Computed values

| compound | space group | system | theory | remark | r_min(Cu–S), charge state q = +1 [Å] | r_min(Cu–S), charge state q = 0 [Å] | r_min(Cu–S), charge state q = -1 [Å] |
|---|---|---|---|---|---|---|---|
| 2H-WS2 | P63/mmc | interstitial Cu | DD-RSH-CAM | this charge state isn't settled | 2.15 | 2.42 | 2.40 |